Calculated properties

The reaction O-GaMe2* + N2O → O-GaMe(OMe)* + N2 (oxidant's insertion; following O-H* + GaMe3 → O-GaMe2* + CH4; the grafted Ga is bonded to one O and one OH of the surface) on α-cristobalite SiO₂(101) slab with 4.9 single Si–OH groups per square nanometer of surface (1.63 nm² surface cell) was studied in r2SCAN+rVV10, where its outward dipole moment change Δμ per cell after the reaction step, relative to the surface before it, excluding any gas-phase product equals 0.15 e Å.

The etch step (*Si)2(*SiBr)SiBr + H2O(g) + H2O(g) → (*Si)2(*SiBr)Si(OH) + HBr(g) + H2O(g) (H2O replacing Br, with a second H2O as the proton's relay) on Si(100)-2×1 with the dangling bond of every dimer atom saturated by one Br (1.18 nm² supercell) was studied in r2SCAN+rVV10, where its outward surface dipole change per cell from before to after the step, with any gas-phase product removed equals 0.00 e Å.

The etch step (*Ge)2(*GeH)GeBr + HF(g) → (*Ge)2GeBrF + *GeH2 (HF breaking the Ge-Ge dimer bond) on Ge(100)-2×1 with the dangling bond of every dimer atom saturated by one H (1.28 nm² supercell) was studied in r2SCAN+rVV10, where its μ⊥(TS) − μ⊥(initial surface) per cell, positive toward the vacuum equals -0.02 e Å, its Hirshfeld partial charge on the reacting fluorine in the transition state equals -0.15 e, its Hirshfeld partial charge on the reacting hydrogen in the transition state equals 0.07 e and its dipole change Δμ per cell along the outward surface normal (adsorbed-product state minus starting surface) equals -0.02 e Å.

The reaction O-H* + SiH2Me2 → O-SiHMe2* + H2 (first ligand exchange) on (1̄11) surface of monoclinic HfO₂, hydroxylated with 2.3 terminal and 2.3 bridging OH per nm² (1.31 nm² surface cell) was studied in r2SCAN+rVV10 (remark: other bonds change too), where its change in the slab's outward dipole per supercell on going from the initial surface to the saddle point equals 0.21 e Å, its highest occupied level of the slab relative to the vacuum level after the reaction and removal of any gaseous product equals -6.29 eV, its slab LUMO energy relative to vacuum after the reaction step (any gaseous product removed) equals -1.66 eV and its outward dipole moment change Δμ per cell after the reaction step, relative to the surface before it, excluding any gas-phase product equals 0.36 e Å.

The etch step PF3(g) → F (on 1 Al) + PF2 (on 1 Al and 1 O), with the surface's Al-O parted (PF3 breaking its P-F bond) on adsorbate-free α-Al₂O₃(0001) (1.37 nm² supercell) was studied in r2SCAN+rVV10, where its dipole change Δμ per cell along the outward surface normal (adsorbed-product state minus starting surface) equals -0.27 e Å.

The etch step (*N)3Si(NH2) + HCl(g) → (*N)2SiCl(NH2) + *NH (HCl breaking the Si-N back bond) on (101̄0)-oriented β-Si₃N₄ covered by NH₂ and NH species at respective areal densities of 4.5 and 4.5 per nm² (1.32 nm² supercell) was studied in r2SCAN+rVV10 (remark: the saddle covers only a later part of the step), where its μ⊥(TS) − μ⊥(initial surface) per cell, positive toward the vacuum equals -0.31 e Å.

The reaction PH2* + H* → PH* + H2(g) (elimination from an adsorbed fragment; the group's H leaves with the other site's H) at two bonded surface atoms (Ge-PH2 and Ge-H) on otherwise H-passivated Si(110) surface (1.25 nm² surface cell) was studied in r2SCAN+rVV10 (remark: the path's product lies well above the lowest), where its outward dipole moment change Δμ per cell after the reaction step, relative to the surface before it, excluding any gas-phase product equals -0.07 e Å.